crystal	symmetry	case	functional	remark	result
surface reaction cyclo[C(CO)CHCHCHCH](ads) → cyclo[CCHCHCHCH](ads) + CO(ads) on Rh(100)	-	-	harmonic transition-state theory on r²SCAN+rVV10//rev-vdW-DF2	the same calculation in rev-vdW-DF2 missed its lab check on barriers	log₁₀ of the forward rate constant k<sub>f</sub> (s⁻¹) at 200 °C 5.5; log₁₀ of the forward rate constant k<sub>f</sub> (s⁻¹) at 300 °C 7.0; log₁₀ of the forward rate constant k<sub>f</sub> (s⁻¹) at 400 °C 8.0; log10(k<sub>rev</sub>/s⁻¹) at 300 °C, per site at unit coverages 4.0; base-10 logarithm of the reactive sticking coefficient at 300 °C 0.0
PtAl<sub>2</sub> (platinum dialuminide)	Fm-3m	fluorite structure, uniaxial tension along [210], all other stress components relaxed	r²SCAN	-	transverse strain along [001] at 1% tensile strain -0.4 %; transverse strain along [001] at 2.5% tensile strain -1.0 %; transverse strain along [001] at 5% tensile strain -1.9 %; transverse strain along [001] at 7.5% tensile strain -2.8 %
hafnon (hafnium silicate)	-	(H<sub>i</sub> + Y<sub>Hf</sub>) complex, charge +1, spin 1/2, about C1 symmetry, nucleus: Hf with 8 O at 2.05 to 2.30 Å, 2.18 Å from the atom with the most spin	PBEsol on HSE06 geometries	the isotropic part lacks core polarization	isotropic hyperfine coupling constant of ¹⁷⁷Hf -9.36 MHz; axial part (A∥ − A<sub>iso</sub>)/2 of the ¹⁷⁷Hf hyperfine tensor -0.35 MHz
addition WOCl<sub>4</sub>(g) + HCOOH(g) → W(HCOO)(OH)Cl<sub>4</sub>(g)	-	-	transition-state theory with Eckart tunneling on ωB97M-V//ωB97X-D3(BJ)	not checked against measurements; may be far slower at low pressure	log10 of the high-pressure-limit rate constant (cm³ molecule⁻¹ s⁻¹) at 100 °C -22.0; log10 of the high-pressure-limit rate constant (cm³ molecule⁻¹ s⁻¹) at 200 °C -20.4; log10 of the high-pressure-limit rate constant (cm³ molecule⁻¹ s⁻¹) at 300 °C -19.2; log10 of the high-pressure-limit rate constant (cm³ molecule⁻¹ s⁻¹) at 400 °C -18.4